CaF$_2$ (111) [Fm$\bar{3}$m]/AgAuF$_4$ (112) [I4/mcm] heterostructure by r²SCAN+rVV10 with HSE06 band edges -> valence offset (film less substrate) -2.32 eV, conduction offset (film less substrate) 4.87 eV
BaF$_2$ (111) [Fm$\bar{3}$m]/Bi$_2$Se$_3$ (0001) [R$\bar{3}$m] heterostructure by r²SCAN+rVV10 with HSE06 band edges -> valence offset (film less substrate) -3.64 eV, conduction offset (film less substrate) 4.97 eV
P63/mmc MoSe2(0001) on R-3c Al2O3(0001) by r²SCAN+rVV10 with HSE06 band edges -> valence offset (film less substrate) 2.03 eV, conduction offset (film less substrate) -4.77 eV
Ge (100) [Fd$\bar{3}$m]/SrZrO$_3$ (100) [Pm$\bar{3}$m] heterostructure by r²SCAN+rVV10 with HSE06 band edges -> valence offset (film less substrate) 3.91 eV, conduction offset (film less substrate) -0.271 eV